Calculated properties

crystal, symmetry, case, theory, remark, result
hafnium diboride, P6/mmm, Os_i migration, r2SCAN meta-GGA, not checked against measurements; may not be converged with the cell's size, solution energy at the highest saddle (against bulk Os) 13.88 eV
tantalum(III) nitride, P-62m, Ag_i migration, r2SCAN meta-GGA, not checked against measurements; may not be converged with the cell's size, solution energy at the highest saddle (against bulk Ag) 13.36 eV
wolfram, Pm-3n, Mn_i migration, PBEsol on r²SCAN geometries, not checked against measurements, solution energy at the highest saddle (against bulk Mn) 5.63 eV
moly disilicide, I4/mmm, Ga_i migration, optB86b-vdW on r²SCAN geometries, not checked against measurements; may not be converged with the cell's size, solution energy at the highest saddle (against bulk Ga) 5.70 eV